DFT results

Compound, Space group, Theory, Result
tungsten nickel germanide WNi14Ge, P4/mmm, r2SCAN meta-GGA, electronic density of states at the Fermi level N(E_F) 1.13 per eV per atom
La4IrIn2 intermetallic, C2/m, r2SCAN meta-GGA, minimum La–Ir interatomic distance 2.76 angstrom; closest In–In contact distance 3.04 angstrom